* Si<sub>6</sub>SnC<sub>2</sub>Ge<sub>3</sub> [Fmm2, no. 42]: MACE-MPA-0 (machine-learned potential) formation energy 0.3 eV/atom
* Pt6InAl [P4/mmm]: r²SCAN+rVV10 (remark: doubtful: it includes the strain energy of another functional's geometry) formation energy -0.6 eV/atom
* AuAlSe2 [R-3m]: r²SCAN formation energy -0.6 eV/atom
* Ti3S4Te2 [P-3m1]: rVV10 formation energy -1.2 eV/atom
* TaNbMoP<sub>3</sub> [Cm, no. 8]: LDA (remark: doubtful: it includes the strain energy of another functional's geometry) formation energy -0.9 eV/atom
* B<sub>3</sub>Al<sub>2</sub>N<sub>3</sub>P<sub>2</sub> [R3m, no. 160]: PET-OMat-S (machine-learned potential) formation energy -0.4 eV/atom
* Au<sub>2</sub>Ag<sub>5</sub> [C2/m, no. 12]: AM05 (remark: doubtful: it includes the strain energy of another functional's geometry) formation energy 0.0 eV/atom
* Y<sub>4</sub>LaAl<sub>5</sub> [P4/mmm, no. 123]: PET-OMat-S (machine-learned potential) formation energy -0.4 eV/atom
* LaScNi<sub>2</sub>Al<sub>4</sub> [Amm2, no. 38]: MACE-MPA-0 (machine-learned potential) formation energy -0.6 eV/atom
* Er<sub>2</sub>PdAg [P4/mmm, no. 123]: GGA-PBEsol formation energy -0.6 eV/atom
* Pb<sub>3</sub>SiGe<sub>4</sub> [Amm2, no. 38]: r²SCAN formation energy 0.3 eV/atom
* BeCdZn<sub>2</sub>S<sub>4</sub> [R3m, no. 160]: TPSS (remark: doubtful: it includes the strain energy of another functional's geometry) formation energy -0.7 eV/atom
* Ba<sub>4</sub>N<sub>2</sub>HBr [R-3m, no. 166]: PET-OMat-S (machine-learned potential) formation energy -0.9 eV/atom
* Ti<sub>2</sub>Au [I4/mmm, no. 139]: HSE formation energy -0.4 eV/atom
* LaLiAuAg [R3m, no. 160]: r²SCAN+SOC formation energy -0.4 eV/atom
* Li2CaMgCl6 [R3]: PET-MAD-S 1.6+D3(BJ) (machine-learned potential) formation energy -2.4 eV/atom
* Zr4PbGe [Imma]: rSCAN (remark: doubtful: it includes the strain energy of another functional's geometry) formation energy -0.5 eV/atom
* CaRhAs [P-6m2, no. 187]: HSE (remark: doubtful: it includes the strain energy of another functional's geometry) formation energy -0.9 eV/atom
* Sc<sub>4</sub>SiGeS<sub>2</sub> [I-4m2, no. 119]: r²SCAN+SOC formation energy -1.5 eV/atom
* AlInSSe2 [Cc]: WC (remark: doubtful: it includes the strain energy of another functional's geometry) formation energy -0.7 eV/atom
* SrSnTe2 [Cm]: LDA formation energy -1.0 eV/atom
* HfMo<sub>3</sub>C<sub>2</sub>N<sub>2</sub> [P3m1, no. 156]: MACE-MPA-0 (machine-learned potential) formation energy -0.3 eV/atom
* W<sub>2</sub>Cu [Fmmm, no. 69]: SCAN (remark: doubtful: it includes the strain energy of another functional's geometry) formation energy 0.3 eV/atom
* WPtRh [P4/nmm, no. 129]: r²SCAN formation energy -0.1 eV/atom
* Ca<sub>2</sub>Ga<sub>3</sub>Si [Cm, no. 8]: BLYP (remark: doubtful: it includes the strain energy of another functional's geometry) formation energy -0.4 eV/atom
* GaAlPSb [P3m1, no. 156]: RPA@r²SCAN formation energy -0.4 eV/atom
* HgSc2SeTe3 [P1]: vdW-DF2 formation energy -0.8 eV/atom
* NbAgCu<sub>4</sub> [F-43m, no. 216]: GGA-PBEsol formation energy 0.1 eV/atom
* Hf<sub>2</sub>ZrTiS<sub>4</sub>Se<sub>4</sub> [P1, no. 1]: r²SCAN+rVV10 formation energy -1.6 eV/atom
* InAlBP<sub>3</sub> [Pmn2<sub>1</sub>, no. 31]: GGA-PBEsol formation energy -0.2 eV/atom
* Cs<sub>2</sub>SrGe<sub>2</sub>Se<sub>2</sub>S<sub>2</sub> [C2/m, no. 12]: GGA-PBEsol formation energy -1.1 eV/atom
* YScV2O8 [I-4m2]: LDA (remark: doubtful: it includes the strain energy of another functional's geometry) formation energy -3.3 eV/atom